We ran PET-OMat-S (machine-learned potential) on Co3CuAl4 (Pmmm, orthorhombic) and found that its volume is 12.0 Å³/atom.

When V4O5 (I4/m, tetragonal) is calculated with r²SCAN, the density of states within about 0.2 eV of the Fermi level is 0.458 states/eV per atom, the spin polarisation near the Fermi level is 92.97 % and the largest spin moment on one atom is 2.264 μB.

When MnPd9Au2 (P4/mmm, tetragonal) is calculated with GGA-PBEsol, the magnetic moment is 0.44 μB/atom.

When SnClF3 (Cmcm, orthorhombic) (under an applied pressure of 3 GPa) is calculated with r2SCAN+D3(BJ), the electron effective mass is 0.52 m_e.

We ran rev-vdW-DF2 on CrSiS3 (R-3) (remark: not the ground state) and found that its formation energy is -0.71 eV/atom.

We ran GGA-PBEsol on La2Sc3LuO9 (P3m1, trigonal) and found that its calculated band gap is 3.13 eV.

We ran LDA on W2Fe3Sb (P63/mmc, hexagonal) (remark: doubtful: it includes the strain energy of another functional's geometry) and found that its formation energy is 0.14 eV/atom.

When ordered PtGe0.5Si0.5 (P4/nmm, tetragonal) is calculated with rSCAN (remark: doubtful: it includes the strain energy of another functional's geometry), the formation energy is -0.49 eV/atom.

We ran GGA-PBEsol on ScTi2As (Cmcm, orthorhombic) and found that its magnetic moment is 0.07 μB/atom.

We ran LDA on W3Te4 (P63/m, hexagonal) and found that its density of states within about 0.4 eV of the Fermi level is 0.564 states/eV per atom, its shear modulus (Hill average) is 50.10 GPa, its Young's modulus (Hill average) is 122.9 GPa, its elastic constant C11 is 126.4 GPa, its elastic constant C12 is 46.49 GPa and its elastic constant C13 is 44.22 GPa.

When Ni5Au3 (Cmmm) is calculated with EAM (force field), the bulk modulus is 132 GPa.

We ran r²SCAN on Ti8Fe6CoIr (I4/mmm, tetragonal) (remark: doubtful) and found that its density of states within about 0.4 eV of the Fermi level is 0.515 states/eV per atom, its spin polarisation near the Fermi level is 28.10 %, its shear modulus (Hill average) is 88.44 GPa, its Young's modulus (Hill average) is 217.4 GPa, its elastic constant C11 is 244.1 GPa and its elastic constant C12 is 79.32 GPa.

We ran optPBE-vdW on C6H21GaN3P (Cc) and found that its calculated band gap is 4.42 eV.

When B20 PtAl (P213, cubic) (-0.8% uniaxial strain parallel to [001]) is calculated with HSE, the density of states within about 0.2 eV of the Fermi level is 0.152 states/eV per atom, the energy relative to the unstrained cell is 0.617 meV/atom and the uniaxial stress, positive in tension is -1.831 GPa.

We ran r²SCAN on Ba2SnTe3 (C2/c, monoclinic) (ε_biax = -1.5% in the (001) plane) (remark: doubtful) and found that its electron effective mass is 0.28 m_e.

When BaVO2H (P4/mmm) is calculated with AM05, the calculated band gap is 0.00 eV.